ScIrCuIn (space group F-43m) was studied in r2SCAN, where its volume-normalized absorption cross section of a small nanosphere in water (400–700 nm) equals 16 μm²/μm³ and its volume-normalized absorption cross section of a small nanosphere in water (700–1350 nm) equals 7.9 μm²/μm³. Sn4Sb3 (space group R-3m) was studied in r2SCAN+rVV10, where its volume-normalized absorption cross section of a small nanosphere in water (400–700 nm) equals 5.5 μm²/μm³ and its volume-normalized absorption cross section of a small nanosphere in water (700–1350 nm) equals 1.4 μm²/μm³. Y4Ru2Pt (space group R-3m) was studied in r2SCAN, where its volume-normalized absorption cross section of a small nanosphere in water (400–700 nm) equals 19 μm²/μm³ and its volume-normalized absorption cross section of a small nanosphere in water (700–1350 nm) equals 4.4 μm²/μm³. Within r2SCAN, hexagonal Zr<sub>4</sub>InC<sub>2</sub>Bi (space group P-6m2, hexagonal) is found to have a volume-normalized absorption cross section of a small nanosphere in water (400–700 nm) of 17 μm²/μm³ and a volume-normalized absorption cross section of a small nanosphere in water (700–1350 nm) of 5.5 μm²/μm³. Within r2SCAN, hexagonal Sc<sub>3</sub>Ru<sub>3</sub>As<sub>2</sub>P (space group P-62m, hexagonal) is found to have a volume-normalized absorption cross section of a small nanosphere in water (400–700 nm) of 11 μm²/μm³ and a volume-normalized absorption cross section of a small nanosphere in water (700–1350 nm) of 5.3 μm²/μm³. Within r2SCAN, MgZn2-type ErRe<sub>2</sub> is found to have a volume-normalized absorption cross section of a small nanosphere in water (400–700 nm) of 13 μm²/μm³ and a volume-normalized absorption cross section of a small nanosphere in water (700–1350 nm) of 3.3 μm²/μm³. monoclinic Nb<sub>2</sub>CuAs (space group P2<sub>1</sub>/m, monoclinic) was studied in r2SCAN, where its volume-normalized absorption cross section of a small nanosphere in water (400–700 nm) equals 12 μm²/μm³ and its volume-normalized absorption cross section of a small nanosphere in water (700–1350 nm) equals 4.5 μm²/μm³. Within r2SCAN+rVV10, orthorhombic Sn<sub>3</sub>Se (space group Pmm2, orthorhombic) is found to have a volume-normalized absorption cross section of a small nanosphere in water (400–700 nm) of 11 μm²/μm³ and a volume-normalized absorption cross section of a small nanosphere in water (700–1350 nm) of 4.9 μm²/μm³. Within r2SCAN, orthorhombic Y<sub>2</sub>Pd<sub>3</sub>Ga<sub>5</sub> (space group Ibam, orthorhombic) is found to have a volume-normalized absorption cross section of a small nanosphere in water (400–700 nm) of 18 μm²/μm³ and a volume-normalized absorption cross section of a small nanosphere in water (700–1350 nm) of 5.5 μm²/μm³. orthorhombic Th<sub>2</sub>B<sub>2</sub>C<sub>3</sub> (space group Pnnm, orthorhombic) was studied in r2SCAN, where its volume-normalized absorption cross section of a small nanosphere in water (400–700 nm) equals 15 μm²/μm³ and its volume-normalized absorption cross section of a small nanosphere in water (700–1350 nm) equals 8.0 μm²/μm³. Within r2SCAN+rVV10, Pd4SnSb12 (space group Im-3) is found to have a volume-normalized absorption cross section of a small nanosphere in water (400–700 nm) of 12 μm²/μm³ and a volume-normalized absorption cross section of a small nanosphere in water (700–1350 nm) of 4.7 μm²/μm³. monoclinic ordered RhSn<sub>0.25</sub>Si<sub>0.75</sub> (space group Pm, monoclinic) was studied in r2SCAN, where its volume-normalized absorption cross section of a small nanosphere in water (400–700 nm) equals 10 μm²/μm³ and its volume-normalized absorption cross section of a small nanosphere in water (700–1350 nm) equals 5.1 μm²/μm³. Within r2SCAN, BaAuO2 (space group P63/mmc) is found to have a volume-normalized absorption cross section of a small nanosphere in water (400–700 nm) of 13 μm²/μm³ and a volume-normalized absorption cross section of a small nanosphere in water (700–1350 nm) of 4.8 μm²/μm³. Y2Ni4ZnGe3 (space group P-4m2) was studied in r2SCAN, where its volume-normalized absorption cross section of a small nanosphere in water (400–700 nm) equals 23 μm²/μm³ and its volume-normalized absorption cross section of a small nanosphere in water (700–1350 nm) equals 7.1 μm²/μm³. orthorhombic YCoSi<sub>2</sub> (space group Cmcm, orthorhombic) was studied in r2SCAN, where its volume-normalized absorption cross section of a small nanosphere in water (400–700 nm) equals 16 μm²/μm³ and its volume-normalized absorption cross section of a small nanosphere in water (700–1350 nm) equals 8.2 μm²/μm³. hexagonal Ti<sub>3</sub>Ir<sub>3</sub>Ge<sub>2</sub>Si (space group P-62m, hexagonal) was studied in r2SCAN, where its volume-normalized absorption cross section of a small nanosphere in water (400–700 nm) equals 11 μm²/μm³ and its volume-normalized absorption cross section of a small nanosphere in water (700–1350 nm) equals 4.2 μm²/μm³. Within r2SCAN, trigonal Zr<sub>2</sub>Ni<sub>4</sub>GaAl (space group P-3m1, trigonal) is found to have a volume-normalized absorption cross section of a small nanosphere in water (400–700 nm) of 12 μm²/μm³ and a volume-normalized absorption cross section of a small nanosphere in water (700–1350 nm) of 7.4 μm²/μm³. trigonal Mg<sub>2</sub>Zn<sub>6</sub>Ga (space group P-3m1, trigonal) was studied in r2SCAN, where its volume-normalized absorption cross section of a small nanosphere in water (400–700 nm) equals 5.6 μm²/μm³ and its volume-normalized absorption cross section of a small nanosphere in water (700–1350 nm) equals 2.0 μm²/μm³. beta-Ni<sub>3</sub>Sb was studied in r2SCAN, where its volume-normalized absorption cross section of a small nanosphere in water (400–700 nm) equals 22 μm²/μm³ and its volume-normalized absorption cross section of a small nanosphere in water (700–1350 nm) equals 8.2 μm²/μm³. orthorhombic TiPt<sub>2</sub>Zn<sub>2</sub> (space group Cmmm, orthorhombic) was studied in r2SCAN, where its volume-normalized absorption cross section of a small nanosphere in water (400–700 nm) equals 15 μm²/μm³ and its volume-normalized absorption cross section of a small nanosphere in water (700–1350 nm) equals 5.6 μm²/μm³. Within r2SCAN+rVV10, orthorhombic Y<sub>4</sub>SbTe<sub>3</sub> (space group Cmmm, orthorhombic) is found to have a volume-normalized absorption cross section of a small nanosphere in water (400–700 nm) of 14 μm²/μm³ and a volume-normalized absorption cross section of a small nanosphere in water (700–1350 nm) of 25 μm²/μm³. Within r2SCAN, YRhCu4 (space group F-43m) is found to have a volume-normalized absorption cross section of a small nanosphere in water (400–700 nm) of 19 μm²/μm³ and a volume-normalized absorption cross section of a small nanosphere in water (700–1350 nm) of 3.9 μm²/μm³. rhombohedral Sr<sub>3</sub>Ag<sub>7</sub>Al<sub>2</sub> (space group R-3m, rhombohedral) was studied in r2SCAN, where its volume-normalized absorption cross section of a small nanosphere in water (400–700 nm) equals 34 μm²/μm³ and its volume-normalized absorption cross section of a small nanosphere in water (700–1350 nm) equals 3.5 μm²/μm³. Sr2AgGa2 (space group C2/m) was studied in r2SCAN, where its volume-normalized absorption cross section of a small nanosphere in water (400–700 nm) equals 29 μm²/μm³ and its volume-normalized absorption cross section of a small nanosphere in water (700–1350 nm) equals 6.6 μm²/μm³.